{"formula": "monoclinic ordered ZnS₀.₅Se₀.₅", "sg": "Pm", "case": "selenium-site phosphorus (site 2 of 4), site fraction 1/8", "xc": "r2SCAN+rVV10", "theoretical width of the largest electronic gap close to E_F [eV]": 1.969, "theoretical energy separation between the highest filled and lowest empty states [eV]": 0.000}
{"formula": "tetragonal RuCuZn₂", "sg": "P4/mmm", "case": "neutral zinc vacancy, 32-atom supercell, elemental reference states", "xc": "rMS-RPBEl", "remark": "doubtful: it includes the strain energy of another functional's geometry", "E_f [eV]": 2.42}
{"formula": "Zn2CdO3", "sg": "Cmc21", "case": "(110) surface, 10.1 Å film", "xc": "LDA+U", "remark": "doubtful: it includes the strain energy of another functional's geometry", "γ_surf [J/m2]": 1.13}
{"formula": "cubic YFeF₆", "sg": "Fm3̄m", "xc": "LDA", "theoretical bandgap [eV]": 1.40}
{"formula": "SiAs2", "case": "neutral Si vacancy (site 1 of 2) in a sheet, 48-atom cell", "xc": "HSE", "theoretical width of the largest electronic gap close to E_F [eV]": 0.735, "theoretical energy separation between the highest filled and lowest empty states [eV]": 0.672}
{"formula": "Ca3LaSn12", "sg": "P4/mmm", "case": "neutral N interstitial, 32-atom cell, from the pure elements", "xc": "GGA-PBEsol", "E_f [eV]": 0.81}
{"formula": "rhombohedral SmCuO₂", "sg": "R3̄m", "case": "(112̄0)-oriented surface, film 3.6 angstroms in thickness", "xc": "N12", "γ_surf [J/m2]": 0.64}
{"formula": "Hf₃RhCu₂", "case": "slab cut parallel to the (110) plane, around 9 Å thick, {110} surface in the parent cubic setting, substitutional Ag on the outermost Cu sites", "xc": "rev-vdW-DF2", "work function [eV]": 4.42}